First-principles data

## Zr3N2 (R-3m), under 4.5 GPa pressure
PET-MAD-S 1.6 (machine-learned potential) results
remark: without LO-TO splitting
highest phonon wavenumber at q = 0 (without LO–TO splitting): 466 cm-1